Simulation summary

r2SCAN meta-GGA gives O-deficient site (V_O) with 2 F added, close to the a-La$_2$O$_3$/a-HfO$_2$ interface (0.5 Å into the amorphous HfO2 from interface 1) (remark: one site in one model; a lower structure may be missing; includes a wider rearrangement of the stack; not checked against measurements) an energy released on binding 2 free F atoms, for E$_F$ at mid-gap of amorphous La$_2$O$_3$ of 11.67 eV.
r2SCAN ΔSCF on r2SCAN+rVV10 geometries predicts that a C atom (in C11H24N3Zr; bonded to 3 H and N; one of 6 alike) of reacted ZrCp(NMe2)3 (turned into C11H24N3Zr (with H from the slab, on O)) on hydroxylated α-cristobalite SiO$_2$(101) (single silanols, 4.9 OH/nm²) (coverage 0.61 per nm²) (remark: not checked against measurements; other products may be lower) has a C 1s BE shift vs. C bonded to 3 H and N in ZrCp(NMe2)3(g) of 0.29 eV and an initial-state part of the C 1s shift (relative to C bonded to 3 H and N in gaseous ZrCp(NMe2)3) of 0.90 eV.
HSE06 ΔSCF on r2SCAN+rVV10 geometries predicts that a C atom (in CH3; bonded to 3 H, and to Si of the surface) of reacted SiMe3(NMe2) (split into C4H12NSi (on C and Si) and CH3 (on Si)) on bare 4H-SiC(11$\bar{2}$0) (coverage 0.93 per nm²) (remark: its lab check passed, but had no case like this; other products may be lower) has a C 1s binding energy (referenced to the vacuum level of the adsorbate-free surface, calibrated to one measured line) of 288.80 eV and a carbon 1s core-electron binding energy shift (ΔCEBE) from the same level in the substrate of 0.90 eV.
r2SCAN+rVV10 gives Bi_5 on W(110)-(2×1)-O (0.5 ML, threefold hollow sites) (unreacted with the surface) (remark: this method missed its lab check; the flat form isn't level) a relative energy of the upright or heaped isomer with respect to the flat-lying isomer of 0.08 eV.
r2SCAN meta-GGA predicts that substitutional Pd on the W site in amorphous W$_{64}$B$_{20}$N$_{16}$ (mean over sites) (remark: not checked against measurements; a learned potential made the glass) has a substitutional formation energy referenced to bulk Pd and bulk W of 0.50 eV.
rev-vdW-DF2 predicts that adsorbed atomic Br on Al-terminated Al$_3$Ta(110) precovered with 9.3 × 10¹⁴ C atoms/cm² (1.4 nm² cell) (remark: the surface itself rearranges; the layer has a lower arrangement that the search missed; the search may have missed a lower arrangement of the layer; may include a further rebuilding of the surface) has a change in work function due to adsorption of 0.13 eV and a highest harmonic vibrational frequency of the adsorbate of 160 cm-1.
r2SCAN ΔSCF on HSE06 geometries predicts that a Zn atom (bonded to 4 O at 1.92 to 2.08 Å; 3.3 Å from the defect's centre; 1.7 Å into the amorphous InGaZnO4 from the interface) at an O vacancy with added 2 H (charge +4; 1.9 Å into the amorphous InGaZnO4 from the interface) in a stack of amorphous Al2O3 on amorphous InGaZnO4 (remark: atoms' shifts narrowly missed their lab check; one small model of the interface; includes a wider rearrangement of the stack; atoms move off their sites; the passivant doesn't stay bonded at the defect) has a defect-induced shift in the Zn 2p binding energy of the same atom of 0.70 eV.
PBE0-D3(BJ) on r2SCAN+rVV10 geometries predicts that the reaction La-O + NH3 → La-NH2 + H-O of one molecule with one La-O bond in amorphous La$_2$Hf$_2$O$_7$ network (at one 2.55 Å bond picked as typical, with the attacked La bonded to 8 O, and the leaving O to 1 Hf and 3 La at angles of 90°, 102° and 103° to the bond) (remark: barely checked against measurements; a learned potential made the glass; other bonds change too; probably about 0.2 eV too low, to judge by coupled cluster on molecules; the search is unsure in glasses with a metal; the energy may include a settling of the glass; a higher saddle may lie on the way) has a transition-state energy relative to the gas-phase molecule and pristine glass of 1.66 eV.
r2SCAN meta-GGA gives a Zn atom (with a share of the trapped electrons; neighbours O at 1.99, 2.01 and 2.08 Å; nearest metal In at 2.69 Å; 1.78 Å from the defect) at an O vacancy holding one H (charge -1; as H on metal; the missing O was bonded to 1 In and 2 Zn; nearest metals Zn at 1.8 Å, In at 1.9 Å, Zn at 1.9 Å, In at 3.1 Å and Ga at 3.5 Å) in amorphous indium gallium zinc oxide with an atomic ratio of In:Ga:Zn = 3:1:2 (remark: such values missed their lab check; a learned potential made the glass; it may ionize in a larger cell; metals trap two of the electrons, and in HSE06 such forms are almost never as stable as charge +1) a ⁶⁷Zn NMR quadrupolar coupling parameter C_Q of -12.4 MHz and a quadrupolar asymmetry parameter η$_Q$ of 0.75.
HSE06 hybrid DFT gives Be on C's site next to a vacancy of C in C (Fd-3m) (net spin 1 μB at charge -1 and 2 μB at charge -2) a transition level ε(1-/2-) measured from the VBM of 2.67 eV and a transition level ε(1-/2-) measured down from the CBM of 2.62 eV.
B3LYP-D4/C-PCM predicts that the second intermediate in the aqueous cleavage of the Ga-P bond of Ga(OH)2(H2O)-PH2 (a cluster model of GaP) by H3PO4 (4 further explicit waters, etchant at 1 mol/L, a path on which the metal first binds the new group; at this point: with the bond whole and a new group other than water on the metal) has a Ga–P distance to the leaving group of 2.419 Å.
LC-ωPBE-D3(BJ)/SMD//B3LYP-D4 predicts that the aqueous cleavage of the Si-O bond of Si(OH)3-OAl(OH)3⁻ (a cluster model of a silicate of Al) by water (helped by H3PO4) (3 further explicit waters, etchant at 1 mol/L, associative path) (remark: this method missed its lab check; the change with temperature is unreliable; the metal has fewer neighbors than in many solids, so may react far more easily than its film; the metal may hold too few waters; forms with a further bridge, which can be much lower, were left out) has a lg(k/s⁻¹) per bond from Eyring theory at 80 °C and c(etchant) = 1 mol/L of 2.1 and a lg(k/s⁻¹) per bond from Eyring theory at 160 °C and c(etchant) = 1 mol/L of 2.2.